DFT results

Task: estimate the HSEsol result for the As2BaCaZn(1 1 0) surface [Cmc2_1] (16.7 Å thick film).
Answer: calculated energy gap 1.4 eV

Task: estimate the HISS result for the InPd(1 0 0) surface [C2/m] (6.6 Å thick film).
Answer: calculated energy gap 0.0 eV
Experimentally, bulk InPd (B2, Pm-3m) has a band gap of 0 eV (a metal, no gap).

Q: What does DFT-HSE06 give for a (101) film of WRh3Al2 (about 11 Å thick ({301} on the underlying tetragonal axes), with Ga for the outermost Al)?
A: The calculated energy gap is 0.0 eV.

Q: What does DFT-HSE06 give for the (010) surface of Ba2SrAg [Pnma] (11.1 Å film)?
A: The calculated energy gap is 0.0 eV.

Task: estimate the DFT-HSE06 result for NbSnTi2 [Ama2].
Answer: calculated energy gap 0.0 eV

Task: estimate the TASK result for the AlAuTa2(1 1 0) surface [P4mm] (8.0 Å thick film).
Answer: calculated energy gap 0.0 eV

Q: What does DFT-HSE06 give for the (010) surface of ScZrGa4 [Imm2] (9.8 Å film)?
A: The calculated energy gap is 0.0 eV.

Q: What does DFT-HSE06 give for the IrMgP(1 0 0) surface [Pnma] (12.7 Å thick film)?
A: The calculated energy gap is 0.0 eV.

Q: What does DFT (LDA) give for the Ag2Al2Cu(0001) surface [R-3m] (10.7 Å thick film)?
A: The calculated energy gap is 0.0 eV.

Task: estimate the DFT-PBEsol result for the AuBr4Cl2Cs2Cu(1 0 0) surface [I4/mmm] (14.9 Å thick film).
Answer: calculated energy gap 0.8 eV

Q: What does N12-SX give for a film with its surfaces parallel to the (10-10) planes of PbS2Sn (approximately 8 Å thick, {211} in cubic notation)?
A: The calculated energy gap is 0.9 eV.

Task: estimate the DFT-HSE06 result for the ClLi(10-10) surface [P6_3/mmc] (12.3 Å thick film).
Answer: calculated energy gap 7.0 eV
In experiments on bulk ClLi (rock salt, Fm-3m), the band gap is 9.4 eV (mostly low-temperature values).

Q: What does OFR2 give for In5Sr [P6/mmm]?
A: The calculated energy gap is 0.0 eV.

Task: estimate the HSE06+D3 result for SiTe [C2].
Answer: calculated energy gap 0.9 eV
Measurements on SiTe (amorphous) find an optical gap of 1.24 eV (mobility edge to mobility edge transition, pump-probe reflectivity).

Task: estimate the PBEsol+DMFT result for FePTa [Pnma].
Answer: calculated energy gap 0.0 eV

Task: estimate the DFT-PBEsol result for As4Hf4IrRh3 [P-43m].
Answer: calculated energy gap 0.3 eV